With r2SCAN, we obtain for Ca3HfZr2N6 (C2/m) a formation energy of -1.79 eV per atom.

With HSE06, we obtain for SrNiH6 (R-3m) a formation energy of -0.31 eV per atom.

Calculations on ordered Mg0.25Cd0.5Zn0.25Te (P-42m, tetragonal) with SCAN+rVV10 yield a formation energy of -0.56 eV per atom.

With PBEsol, we obtain for Al2B2CaO7 (R-3c, rhombohedral) a formation energy of -2.92 eV per atom.

With PET-OMat-S (machine-learned potential), we obtain for manganese nickel phosphide (MnNiP) (P4/nmm, tetragonal) a formation energy of -0.54 eV per atom.

Calculations on intermetallic ScPd4Ga2Al (R-3m, rhombohedral) with PBEsol yield a formation energy of -0.82 eV per atom.

Calculations on strontium tantalum oxide (SrTa2O6) (P-31m, trigonal) with r2SCAN+D3(BJ)-ATM yield a formation energy of -3.28 eV per atom.

Calculations on intermetallic MgSc2Au (P4/mmm, tetragonal) with PET-MAD-S 1.6 (machine-learned potential) yield a formation energy of -0.46 eV per atom.

With r2SCAN, we obtain for ordered BeHg0.5Zn0.5Te0.5Se1.5 (Cm, monoclinic) a formation energy of -0.54 eV per atom.

Calculations on ordered Hg0.6Zn0.4Te (C2, monoclinic) with r2SCAN yield a formation energy of -0.34 eV per atom.

Calculations on Ti15In6BiAs2 (Fmmm) with PET-OMAD-S (machine-learned potential) yield a formation energy of -0.30 eV per atom.

Calculations on ordered Cs1.5Rb0.5Cd2OSe2 (P1, triclinic) with r2SCAN yield a formation energy of -1.19 eV per atom.

Calculations on Ag2GeS3 (P21/c, monoclinic) with TM (remark: doubtful: it includes the strain energy of another functional's geometry) yield a formation energy of -0.20 eV per atom. In the lab, Ag2GeS3 (Cmc21) shows a formation enthalpy of -198 kJ/mol (298 K, EMF).

With PET-OMat-S (machine-learned potential), we obtain for Ta4WRu (P4/mmm) a formation energy of -0.22 eV per atom.

With PET-OMat-S (machine-learned potential), we obtain for scandium bismuth sulfide (Sc3BiS6) (P21/m, monoclinic) a formation energy of -1.48 eV per atom.

With r2SCAN, we obtain for intermetallic BaMgAu2Zn (C2, monoclinic) a formation energy of -0.60 eV per atom.

With r2SCAN+SOC, we obtain for ordered HgSe0.125Te0.875 (P-42m, tetragonal) a formation energy of -0.23 eV per atom.

With WC, we obtain for intermetallic CaAuZn3 (I4mm, tetragonal) (remark: doubtful: it includes the strain energy of another functional's geometry) a formation energy of -0.33 eV per atom.

With r2SCAN+D3(BJ), we obtain for hafnium nickel bismuth antimonide (Hf4Ni4Bi3Sb) (Fmm2, orthorhombic) a formation energy of -0.40 eV per atom.

With PBEsol, we obtain for a two-dimensional crystal of ReS3SeW a formation energy of -0.57 eV per atom.

With rVV10, we obtain for ReSe4Te4W3 (Imm2, orthorhombic) a formation energy of -0.14 eV per atom.

With r2SCAN, we obtain for intermetallic VCo2Ga3 (P4/mmm, tetragonal) a formation energy of -0.18 eV per atom.

Calculations on HfTiNb4Ga6 (C2/m) with WC (remark: doubtful: it includes the strain energy of another functional's geometry) yield a formation energy of -0.34 eV per atom.

Calculations on BiSbSeTe2 (Cm, monoclinic) with r2SCAN+rVV10 (remark: doubtful: it includes the strain energy of another functional's geometry) yield a formation energy of -0.24 eV per atom.

With r2SCAN+D4, we obtain for ordered In0.5Ga0.5Se (P3m1, trigonal) (remark: doubtful: it includes the strain energy of another functional's geometry) a formation energy of -0.64 eV per atom.

With BEEF-vdW, we obtain for intermetallic Hf2V3Fe (P63/mmc, hexagonal) (remark: doubtful: it includes the strain energy of another functional's geometry) a formation energy of -0.16 eV per atom.

Calculations on ordered AuInTe0.75Se1.25 (P1, triclinic) with r2SCAN yield a formation energy of -0.42 eV per atom.

Calculations on intermetallic Pd8AuZn2 (C2/m, monoclinic) with r2SCAN yield a formation energy of -0.29 eV per atom.

With PBEsol, we obtain for tantalum vanadium chromium carbide (Ta8VCrC8) (P4/m, tetragonal) a formation energy of -0.61 eV per atom.

With r2SCAN+D3(BJ), we obtain for a two-dimensional crystal of B2O6U (C2/c, monoclinic) (1 layer) a formation energy of -2.80 eV per atom.

With SevenNet-l3i5 (machine-learned potential), we obtain for intermetallic Ru3Co3Ni2Al4 (P2/m, monoclinic) a formation energy of -0.40 eV per atom.

Calculations on silver aluminum gallium sulfide (Ag3AlGa2S6) (P31m, trigonal) with TPSS yield a formation energy of -0.49 eV per atom.